Computed values

r²SCAN+rVV10 gives the band of the bend of OH bonded to two Hf (the 4th highest in wavenumber of 6 such; 2 modes per cell) on OH-terminated amorphous HfO2 (6.7 OH nm⁻²) (1.2 nm² cell) (remark: such values missed their lab check in r2SCAN+rVV10; one small patch, and a learned potential made the glass) an intensity-weighted harmonic frequency ΣI_iω_i/ΣI_i of 736 1/cm and a harmonic vibrational frequency upon H-to-D isotopic substitution of 567 1/cm. r²SCAN+rVV10 predicts that the band of the Si-O stretch of O bonded to Hf and Si (mixed with the Hf-O stretch of O bonded to Hf and Si; one mode per cell) at the reacting site after the step O-HfCl(OH)2* + H2O → O-Hf(OH)3* + HCl (earlier: HfCl4 binds at O-H and loses Cl as HCl, then H2O replaces the grafted group's Cl with OH, releasing HCl (twice)) on α-cristobalite SiO2(101) with 4.9 single silanols per nm² (1.6 nm² cell) (remark: such values missed their lab check in r2SCAN+rVV10; the product may have lower forms) has an ω_harm of 1050 1/cm and a harmonic vibrational frequency upon H-to-D isotopic substitution of 1046 1/cm. GGA-PBEsol gives the band of the symmetric N-C stretch of CH3 bonded to N (the lower in wavenumber of 2 such; one mode per cell) at the reacting site after the step N-H* + Hf(NMe2)4 → N-Hf(NMe2)3* + HNMe2 on amorphous Si3N4 surface terminated with 4.3 NH2 and 4.3 NH groups per nm² (1.2 nm² cell) (remark: such values missed their lab check in r2SCAN+rVV10; one small patch, and a learned potential made the glass; the product may have lower forms) an ω_harm of 890 1/cm. r²SCAN+rVV10 predicts that the band of the Si-O stretch of OH bonded to Si (2 modes per cell) at the reacting site before the step O-H* + O-MoO2Cl* → (O)2MoO2* + HCl (earlier: MoO2Cl2 binds at O-H and loses Cl as HCl) on OH/H-terminated Si(100)-(2×1) (one of each per dimer, all OH on the same side of the dimer row) (1.2 nm² cell) has an intensity-weighted harmonic frequency ΣI_iω_i/ΣI_i of 811 1/cm and a harmonic vibrational frequency upon H-to-D isotopic substitution of 836 1/cm. HSE06 at r²SCAN's lattice predicts that the P(C)–Cl(C) complex in 4H-SiC (4H polytype, charge 0, Cs symmetry, local vibrational mode: the 3rd highest of 3, in a phonon gap) (remark: its lab check passed, but had no case like this) has a harmonic vibrational wavenumber of 651 1/cm. GGA-PBEsol predicts that the band of the symmetric Ir-Al stretch of Al bonded to two C and three Ir (one mode per cell) at the reacting site before the step Cl* + AlMe2* → AlMe2Cl (earlier: AlMe2Cl monomer dissociates at its bond to Cl) on bare Ir(111) (1.0 nm² cell) (remark: such values missed their lab check in r2SCAN+rVV10) has an ω_harm of 301 1/cm. r²SCAN gives Be on Ga's site next to P on N's site in wurtzite GaN [P63mc] (charge +1, C1 symmetry, local vibrational mode: the 5th highest of 8, mostly of atoms other than the defect's Be, in a phonon gap) (remark: its lab check passed, but had no case like this) a harmonic vibrational wavenumber of 467 1/cm. r²SCAN predicts that the Si(Al)–O(As) complex in B3 AlAs (charge 0, C3v symmetry, local vibrational mode: the 8th highest of 8, 2-fold degenerate, in a phonon gap) (remark: its lab check passed, but had no case like this) has a harmonic vibrational wavenumber of 236 1/cm and a harmonic wavenumber after ¹⁶O → ¹⁸O isotopic substitution of the defect's oxygen of 234 1/cm. r²SCAN+rVV10 predicts that the band of the umbrella of CH3 bonded to C (mixed with the scissor of CH2 bonded to C and Ru; C-C stretch of CH2 bonded to C and Ru; the lower in wavenumber of 2 such; one mode per cell) at the reacting site after the step Ru(dmbd)(CO)3 → Ru(dmbd)(CO)2* + CO* (dmbd = 2,3-dimethylbutadiene) on clean W(110) surface (1.1 nm² cell) (remark: such values missed their lab check in r2SCAN+rVV10; the product may have lower forms) has an ω_harm of 1357 1/cm and a harmonic vibrational frequency upon H-to-D isotopic substitution of 1040 1/cm. rev-vdW-DF2 predicts that the band of the O-H stretch of hydrogen-bonded OH bonded to Ga and In (one mode per cell) at the reacting site before the step O-H* + O-SiMe2(NMe2)* → (O)2SiMe2* + HNMe2 (earlier: SiMe2(NMe2)2 binds at O-H and loses NMe2 as HNMe2) on OH-terminated amorphous InGaZnO4 (6.9 OH nm⁻²) (1.2 nm² cell) (remark: such values missed their lab check in r2SCAN+rVV10; one small patch, and a learned potential made the glass) has an ω_harm of 2365 1/cm. rev-vdW-DF2 gives the band of the rock of CH3 bonded to C (mixed with the rock of CH3 bonded to N; C-C stretch of CH3 bonded to C; the highest in wavenumber of 3 such; 2 modes per cell) at the reacting site after the step Ge-H* + Hf(NEtMe)4 → Ge-Hf(NEtMe)3* + HNEtMe on H-passivated Ge(100)-2×1 surface made up of H–Ge–Ge–H dimers (1.3 nm² cell) (remark: the product may have lower forms) an intensity-weighted harmonic frequency ΣI_iω_i/ΣI_i of 1055 1/cm. r²SCAN gives the V(Si)–C(Si) complex in zinc-blende SiGe (an ordered alloy, charge +1, Cs symmetry, local vibrational mode: the 2nd highest of 3) (remark: the cell may be too small; may depend on the cell's size and k-points) a harmonic vibrational wavenumber of 527 1/cm and a harmonic wavenumber ν̃ with the defect's carbon-12 atom replaced by carbon-13 of 508 1/cm. GGA-PBEsol gives the band of the antisymmetric Al-O stretch of O bonded to three Al and Mo (the higher in wavenumber of 2 such; one mode per cell) at the reacting site after the step MoF6 → MoF5* + F* on pristine α-Al2O3(0001) (1.4 nm² cell) (remark: such values missed their lab check in r2SCAN+rVV10; the product may have lower forms) an ω_harm of 761 1/cm. r²SCAN gives the H(i)–V(Y) complex in cubic Y2O3 (charge -2, C1 symmetry, local vibrational mode: the highest of 3 found about its light atoms, mainly a stretch of O-H) a harmonic vibrational wavenumber of 3578 1/cm, a harmonic frequency with the defect's H replaced by D of 2606 1/cm and a harmonic frequency ω with an O atom 0.97 Å away from the defect's H labeled as ¹⁸O instead of ¹⁶O of 3567 1/cm. GGA-PBEsol gives the band of the C-H stretch of CH bonded to two C and Co (the lower in wavenumber of 2 such; 2 modes per cell) at the reacting site after the step CoCp(CO)2 → Co(C5H5)(CO)* + CO* on clean Mo(110) surface (1.1 nm² cell) (remark: such values missed their lab check in r2SCAN+rVV10; the product may have lower forms) an intensity-weighted harmonic frequency ΣI_iω_i/ΣI_i of 3022 1/cm. rev-vdW-DF2 predicts that the band of the antisymmetric Hf-O stretch of O bonded to Hf and three Zn (mixed with the Zn-O stretch of O bonded to Hf and three Zn; one mode per cell) at the reacting site after the step HfCl4 → HfCl3* + Cl* on bare wurtzite ZnO(10-10) (1.3 nm² cell) (remark: such values missed their lab check in r2SCAN+rVV10; the product may have lower forms; less sure, as it couples to atoms that were held) has an ω_harm of 519 1/cm. r²SCAN+rVV10 gives a gain peak (mostly the scissor of NH2 bonded to two Rh) in the infrared difference spectrum (after less before, reacting groups only, field normal to the surface, 20 cm-1 line width) of the step N2H4 → NH2* + NH2* (N2H4 dissociates at its N-N bond) on clean Rh(111) surface (1.0 nm² cell) (remark: such values missed their lab check in r2SCAN+rVV10; the product may have lower forms) an ω_harm of 1522 1/cm. r²SCAN predicts that the N(Se)–In(Zn) complex in zinc-blende ZnSe [F-43m] (charge 0, C3v symmetry, local vibrational mode: the 2nd highest of 2, 2-fold degenerate) has a harmonic vibrational wavenumber of 513 1/cm, a harmonic mode frequency ω (64-site supercell, Brillouin zone sampled at one point) of 516 1/cm and a ν̃_harm (¹⁴N → ¹⁵N at the defect's N) of 497 1/cm.